Q: What does r2SCAN on r2SCAN+rVV10 geometries give for a C atom (bonded to 3 H and C; C-C 1.51 Å; one of 3 alike) of intact adsorbed Si(OEt)4 on fluorinated m-HfO₂(1̄11) slab with 18.3 F atoms per nm² of surface (0.76 nm⁻² coverage) (remark: the surface is metastable, as it has a lower form; a bond of the surface opens)?
A: The Bader atomic charge q(C) in the electronic ground state is -0.04 e, the final-state Bader charge of C, including the core-hole charge is -1.11 e, the ΔN_Bader of the adsorbate (core-hole state minus ground state, overestimates charge transfer) is 0.06 and the spread of the C 1s initial-state shifts across like atoms (highest minus lowest) is 0.26 eV.

Task: estimate the r2SCAN on r2SCAN+rVV10 geometries result for a C atom (bonded to H, 2 C and Ru, and to W of the surface) of intact adsorbed Ru(EtCp)2 on W(110) (clean surface) (0.88 nm⁻² coverage) (remark: partly dissociated, with a bond stretched by over 18%).
Answer: Bader atomic charge q(C) in the electronic ground state -0.33 e, final-state Bader charge of C, including the core-hole charge -1.08 e and ΔN_Bader of the adsorbate (core-hole state minus ground state, overestimates charge transfer) 0.87

Task: estimate the r2SCAN on r2SCAN+rVV10 geometries result for a C atom (in C7H17HfN2O2; bonded to H and 2 O) of the adsorbed product of the step O-Hf(NEtMe)3* + HCOOH → O-Hf(NEtMe)2(O2CH)* + HNEtMe (earlier: Hf(NEtMe)4 binds at O-H and loses NEtMe as HNEtMe) on α-cristobalite SiO2(101) with 4.9 single silanols per nm² (coverage 0.61 per nm²) (remark: the product may have lower forms).
Answer: Bader atomic charge q(C) in the electronic ground state 1.61 e

Q: What does r2SCAN on r2SCAN+rVV10 geometries give for a C atom (in C12H9Co2O6; bonded to O and Co, and to Ru of the surface) of reacted dicobalt hexacarbonyl tert-butylacetylene (split into C12H9Co2O6 (on O and Ru) and H (on Ru)) on Ru(0001)-(2×2) with 0.25 ML of O in hcp sites (0.57 nm⁻² coverage) (remark: other products may be lower)?
A: The Bader atomic charge q(C) in the electronic ground state is 0.81 e, the final-state Bader charge of C, including the core-hole charge is 0.12 e and the ΔN_Bader of the adsorbate (core-hole state minus ground state, overestimates charge transfer) is 1.00.

Q: What does r2SCAN on r2SCAN+rVV10 geometries give for a C atom (in CH3; bonded to 3 H, and to Si of the surface; one of 2 alike) of reacted GaMe3 (split into CH3Ga (on N) and 2 × CH3 (on Si)) on clean β-Si₃N₄(101̄0) surface (0.76 nm⁻² coverage) (remark: other products may be lower)?
A: The Bader atomic charge q(C) in the electronic ground state is -0.81 e, the final-state Bader charge of C, including the core-hole charge is -1.43 e, the ΔN_Bader of the adsorbate (core-hole state minus ground state, overestimates charge transfer) is 0.22 and the spread of the C 1s initial-state shifts across like atoms (highest minus lowest) is 0.19 eV.

Task: estimate the r2SCAN on r2SCAN+rVV10 geometries result for a C atom (in C6H14N; bonded to 3 H and C; one of 4 alike) of the adsorbed product of the step SiH3(NiPr2) → SiH3* + NiPr2* on bare, unpassivated (110) GaAs (0.74 nm⁻² coverage) (remark: the product may have lower forms).
Answer: Bader atomic charge q(C) in the electronic ground state -0.01 e, final-state Bader charge of C, including the core-hole charge -1.09 e, ΔN_Bader of the adsorbate (core-hole state minus ground state, overestimates charge transfer) 0.21 and spread of the C 1s initial-state shifts across like atoms (highest minus lowest) 0.18 eV

Task: estimate the r2SCAN on r2SCAN+rVV10 geometries result for a C atom (in C5HF6O2; bonded to 3 F and C; C-F 1.32 to 1.35 Å, C-C 1.55 Å) of reacted hexafluoroacetylacetone (enol) (split into C5HF6O2 (on In) and H (on O)) on hydroxylated cubic bixbyite In₂O₃(111) (3.4 bridging OH/nm²) (0.56 nm⁻² coverage) (remark: other products may be lower; less sure, as electrons probably drifted into a level that the hole pulls down).
Answer: final-state Bader charge of C, including the core-hole charge 0.91 e and ΔN_Bader of the adsorbate (core-hole state minus ground state, overestimates charge transfer) 0.16

Q: What does r2SCAN on r2SCAN+rVV10 geometries give for a C atom (bonded to H, 2 C and Ru; one of 5 alike) of intact adsorbed RuCpEt(CO)2 on bare Cu(111) (coverage 1.14 per nm²)?
A: The Bader atomic charge q(C) in the electronic ground state is -0.12 e and the spread of the C 1s initial-state shifts across like atoms (highest minus lowest) is 0.10 eV.

Task: estimate the r2SCAN on r2SCAN+rVV10 geometries result for a C atom (bonded to 3 H and C; one of 6 alike) of intact adsorbed SiH2(NHtBu)2 on bare monoclinic ZrO2(-111) (coverage 0.75 per nm²).
Answer: Bader atomic charge q(C) in the electronic ground state -0.04 e, final-state Bader charge of C, including the core-hole charge -1.11 e, ΔN_Bader of the adsorbate (core-hole state minus ground state, overestimates charge transfer) 0.12 and spread of the C 1s initial-state shifts across like atoms (highest minus lowest) 0.36 eV

Task: estimate the r2SCAN on r2SCAN+rVV10 geometries result for a C atom (bonded to H, 2 C and Hf) of intact adsorbed HfCp(NMe2)3 on clean β-Ga₂O₃(010) surface (0.73 nm⁻² coverage) (remark: the surface is metastable, as it has a lower form; partly dissociated, with a bond stretched by over 18%; a bond of the surface opens).
Answer: Bader atomic charge q(C) in the electronic ground state -0.43 e, final-state Bader charge of C, including the core-hole charge -1.32 e and ΔN_Bader of the adsorbate (core-hole state minus ground state, overestimates charge transfer) 0.23

Task: estimate the r2SCAN on r2SCAN+rVV10 geometries result for a C atom (bonded to H, 2 C and Mg; one of 4 alike) of intact adsorbed MgCp2 on bare, unpassivated (101̄0) GaN (1.01 nm⁻² coverage) (remark: partly dissociated, with a bond stretched by over 18%).
Answer: Bader atomic charge q(C) in the electronic ground state -0.24 e, final-state Bader charge of C, including the core-hole charge -1.32 e, ΔN_Bader of the adsorbate (core-hole state minus ground state, overestimates charge transfer) 0.27 and spread of the C 1s initial-state shifts across like atoms (highest minus lowest) 0.17 eV

Task: estimate the r2SCAN on r2SCAN+rVV10 geometries result for a C atom (bonded to 3 H and Si; one of 3 alike) of intact adsorbed SiMe3(OMe) on clean anatase TiO₂(101) surface (0.86 nm⁻² coverage).
Answer: Bader atomic charge q(C) in the electronic ground state -0.68 e, final-state Bader charge of C, including the core-hole charge -1.40 e, ΔN_Bader of the adsorbate (core-hole state minus ground state, overestimates charge transfer) 0.07 and spread of the C 1s initial-state shifts across like atoms (highest minus lowest) 0.22 eV

Q: What does r2SCAN on r2SCAN+rVV10 geometries give for a C atom (in C9H17N2Zr; bonded to 3 H and N; one of 4 alike) of the adsorbed product of the step ZrCp(NMe2)3 → Zr(C5H5)(NMe2)2* + NMe2* on wurtzite (B4) ZnO with a bare (101̄0) surface (0.75 nm⁻² coverage) (remark: the product may have lower forms)?
A: The Bader atomic charge q(C) in the electronic ground state is 0.32 e, the final-state Bader charge of C, including the core-hole charge is -0.76 e, the ΔN_Bader of the adsorbate (core-hole state minus ground state, overestimates charge transfer) is 0.19 and the spread of the C 1s initial-state shifts across like atoms (highest minus lowest) is 0.22 eV.

Task: estimate the r2SCAN on r2SCAN+rVV10 geometries result for a C atom (bonded to 3 H and C) of intact adsorbed EtOH on α-Al₂O₃ with a hydroxylated (0001) facet carrying terminal OH at 5.1 nm⁻² and bridged OH at 5.1 nm⁻² (0.73 nm⁻² coverage) (remark: a bond of the surface opens).
Answer: Bader atomic charge q(C) in the electronic ground state -0.05 e, final-state Bader charge of C, including the core-hole charge -1.13 e and ΔN_Bader of the adsorbate (core-hole state minus ground state, overestimates charge transfer) 0.09

Task: estimate the r2SCAN on r2SCAN+rVV10 geometries result for a C atom (bonded to 3 H and C) of intact adsorbed HNEtMe on Mo(110) (clean surface) (0.89 nm⁻² coverage).
Answer: Bader atomic charge q(C) in the electronic ground state 0.02 e, final-state Bader charge of C, including the core-hole charge -1.12 e and ΔN_Bader of the adsorbate (core-hole state minus ground state, overestimates charge transfer) 0.37

Task: estimate the r2SCAN on r2SCAN+rVV10 geometries result for a surface C atom (bonded to H and 3 C; 0.1 Å above the adsorbate-free surface's top heavy atom) beside reacted MeOH (split into CH3O (on C) and H (on C)) on clean diamond C(100)(2×1), symmetric-dimer reconstruction (0.99 nm⁻² coverage) (remark: other products may be lower).
Answer: Bader atomic charge q(C) in the electronic ground state 0.01 e and final-state Bader charge of C, including the core-hole charge -0.95 e

Task: estimate the r2SCAN on r2SCAN+rVV10 geometries result for a C atom (bonded to 3 H and N; one of 4 alike) of intact adsorbed Hf(NEtMe)4 on bare Al(111) (coverage 0.69 per nm²).
Answer: Bader atomic charge q(C) in the electronic ground state 0.29 e, final-state Bader charge of C, including the core-hole charge -0.81 e, ΔN_Bader of the adsorbate (core-hole state minus ground state, overestimates charge transfer) 0.48 and spread of the C 1s initial-state shifts across like atoms (highest minus lowest) 0.37 eV

Task: estimate the r2SCAN on r2SCAN+rVV10 geometries result for a C atom (in C5HF4O2; bonded to H and 2 C, and to 2 Ti of the surface) of reacted hexafluoroacetylacetone (enol) (split into C5HF4O2 (on Ti), 2 × F (on Ti) and H (on Ti)) on Ti(0001) (clean surface) (0.84 nm⁻² coverage) (remark: other products may be lower).
Answer: Bader atomic charge q(C) in the electronic ground state -0.27 e, final-state Bader charge of C, including the core-hole charge -1.14 e and ΔN_Bader of the adsorbate (core-hole state minus ground state, overestimates charge transfer) 0.57

Q: What does r2SCAN on r2SCAN+rVV10 geometries give for a C atom (in a molecule with no bond to the surface; bonded to 3 H and Pt; one of 3 alike) of intact adsorbed Pt(MeCp)Me3 on bare, unpassivated (110) NiAl (1.08 nm⁻² coverage) (remark: the hole is probably overscreened in this small cell; a charge-transfer final state, so the main line may lie higher)?
A: The final-state Bader charge of C, including the core-hole charge is -1.03 e and the ΔN_Bader of the adsorbate (core-hole state minus ground state, overestimates charge transfer) is 0.56.

Task: estimate the DFT (r2SCAN) result for carbon-site sulfur neighboring a nitrogen interstitial defect in 4H-SiC (4H host, defect of charge -1 at the C site having 4 Si atoms between 1.88 and 1.90 Å away).
Answer: average Bader charge of 2 C atoms 3.8 Å from the defect center -2.73 e, atoms-in-molecules (AIM) charge of one carbon atom 4.1 Å from the defect's center -2.74 e and average Bader charge of 2 C atoms 4.6 Å from the defect center -2.70 e

Task: estimate the r2SCAN on r2SCAN+rVV10 geometries result for a C atom (in C3H8N; bonded to 3 H and C) of the adsorbed product of the step Zr(NEtMe)4 → Zr(NEtMe)3* + NEtMe* on bare, unpassivated (100) TiN (0.86 nm⁻² coverage) (remark: the product may have lower forms; the hole is probably overscreened in this small cell).
Answer: final-state Bader charge of C, including the core-hole charge -1.10 e and ΔN_Bader of the adsorbate (core-hole state minus ground state, overestimates charge transfer) 0.68

Q: What does r2SCAN on r2SCAN+rVV10 geometries give for a C atom (in C4H10Al; bonded to 3 H and C; C-C 1.53 Å) of the adsorbed product of the step O-H* + AlEt3 → O-AlEt2* + C2H6 on amorphous Ta₂O₅ surface with OH at an areal density of 4.7 nm⁻² (0.79 nm⁻² coverage) (remark: one small patch, and a learned potential made the glass; the surface is metastable, as it has a lower form; the product may have lower forms)?
A: The Bader atomic charge q(C) in the electronic ground state is 0.07 e, the final-state Bader charge of C, including the core-hole charge is -1.07 e and the ΔN_Bader of the adsorbate (core-hole state minus ground state, overestimates charge transfer) is 0.09.

Task: estimate the r2SCAN on r2SCAN+rVV10 geometries result for a C atom (in C5H7O2; bonded to H and 2 C) of reacted acetylacetone (enol) (split into C5H7O2 (on Y) and H (on O)) on hydroxylated cubic bixbyite Y₂O₃(111) (3.1 bridging OH/nm²) (0.52 nm⁻² coverage) (remark: other products may be lower).
Answer: Bader atomic charge q(C) in the electronic ground state 0.02 e, final-state Bader charge of C, including the core-hole charge -1.29 e and ΔN_Bader of the adsorbate (core-hole state minus ground state, overestimates charge transfer) 0.14